First-principles data

## Al₂Cu₅ZnCa₄ (space group Amm2, orthorhombic)
MS-PBEl results
DOS within ~0.4 eV of E_F: 0.460 states/eV per atom

## C₁₄H₁₄N₄O₆ (space group P-1, triclinic), +1.2% uniaxial deformation along [010]
r2SCAN+D3(BJ) results
m_e*: 4.44 m_0

## Zn₂HgMgTe₄ (space group Amm2, orthorhombic)
HSE06 results
computed band-gap energy: 1.35 eV

## GaCd₂LiTe₄ (space group I-4, tetragonal)
MGGAC results
directionally averaged hole effective mass (harmonic mean): 0.382 m_0

## Hg₃SSe₂ (space group P3m1, trigonal), +1% uniaxial deformation along [0001]
r²SCAN results
lattice parameter along the a axis: 4.303 angstrom
cell parameter along the c axis: 21.42 angstrom
crystal density: 7.656 g/cm³
average nearest-neighbor distance: 2.636 angstrom
min. Se–1NN distance: 2.668 angstrom
maximum distance from Se to its first-shell neighbors: 2.702 angstrom

## CdSe (space group I-43m), on the lattice of HgSe
HSE06 results
energy at which optical absorption first reaches 10 per micrometre: 2.864 eV
reflectance R at λ = 589 nm: 18.87 %
n(589 nm): 2.503
imaginary part of the refractive index at 589 nm: 0.262
n(193 nm): 1.531
imaginary part of the refractive index at 193 nm: 1.550
experiment: unstrained CdSe (P63mc): refractive index = 2.542 (at 1014 nm)

## GaAlNa₂Te₄ (space group Pc, monoclinic), constrained to the Cu₂AlGaTe₄ lattice
HSE06 results
computed band-gap energy: 1.96 eV

## Na₂GeN₂ (space group C2/m, monoclinic)
PBEsol results
remark: doubtful
mean electronic dielectric constant ε_∞: 4.332
isotropically averaged refractive index n(λ → ∞): 2.081

## copper cadmium tin sulfide (Cu₂CdSnS₄) (space group P1, triclinic)
PBEsol results
computed band-gap energy: 0.00 eV
experiment: Cu2CdSnS4 (I-42m): optical gap = 1.37 eV

## CuCo₄Se₈ (space group F-43m, cubic)
PET-OMat-S (machine-learned potential) results
remark: without LO-TO splitting
ω_max(Γ): 257 1/cm

## dipotassium disulfide (KS) (space group P6₃/mmc, hexagonal), initially wurtzite
rSCAN results
DOS within ~0.2 eV of E_F: 3.320 states/eV per atom
avg. Fermi velocity v_F: 0.701 10⁵ m/s

## In4C3 (space group R-3m)
PBEsol results
cell volume per atom: 16.7 Å3/atom

## Zn₂CuAu (space group Pmmn, orthorhombic), under biaxial strain of -2.4% in the (001) plane
r²SCAN results
lattice parameter along the a axis: 4.300 angstrom
b: 5.442 angstrom
cell parameter along the c axis: 4.772 angstrom
crystal density: 11.64 g/cm³
average nearest-neighbor distance: 2.634 angstrom
min. Zn–1NN distance: 2.620 angstrom

## Ga₃Co₂Mg₂ (space group C2/m, monoclinic)
r²SCAN results
formation enthalpy: -0.16 eV atom⁻¹

## GaCo₄ (space group I4/m, tetragonal)
MACE-MPA-0 (machine-learned potential) results
cell volume per atom: 11.5 Å3/atom

## NiCo₁₀Fe (space group Pmm2, orthorhombic), P = 5 GPa
HSEsol results
net magnetic moment μ: 1.82 Bohr magnetons per atom

## Ti₄N₃ (space group I4/mmm, tetragonal), P = 10 GPa
r²SCAN results
DOS within ~0.2 eV of E_F: 0.510 states/eV per atom

## Sr₂SiGeH₁₂ (space group R-3m, rhombohedral), under biaxial strain of +1.2% in the (0001) plane
HSE06 results
cell volume per atom: 10.3 Å3/atom

## Al₃Ti₃Co₂ (space group P4/mmm, tetragonal)
HSE06 results
cell volume per atom: 13.9 Å3/atom

## indium(I) selenide (In₂Se) (space group Fmm2, orthorhombic), P = 3 GPa
r²SCAN results
remark: doubtful: it relaxed to a cell whose proportions differ from the given one's by over 8%
cell volume per atom: 25.1 Å3/atom

## AsOF (space group Cc, monoclinic), under biaxial strain of +1% in the (100) plane
PBEsol+D3 results
directionally averaged hole effective mass (harmonic mean): 1.649 m_0

## Ni₃CoMgO₈ (space group R-3m, rhombohedral), under biaxial strain of -1.5% in the (11-20) plane
r²SCAN results
(11-20) out-of-plane strain: 0.754 %

## chalcopyrite copper gallium sulfide
HSE06 results
lattice parameter along the a axis: 5.360 angstrom
cell parameter along the c axis: 10.52 angstrom
crystal density: 4.338 g/cm³
average nearest-neighbor distance: 2.298 angstrom
min. Cu–1NN distance: 2.324 angstrom
maximum distance from Cu to its first-shell neighbors: 2.324 angstrom
experiment: a = 5.36, c = 10.49 Å (chalcopyrite, 298 K), density = 4.35 g/cm³ (gallite, calculated from X-ray cell)

## CuInO (space group R-3m, rhombohedral)
MACE-MPA-0 (machine-learned potential) results
remark: doubtful: it relaxed to a cell whose proportions differ from the given one's by over 8%
cell volume per atom: 18.4 Å3/atom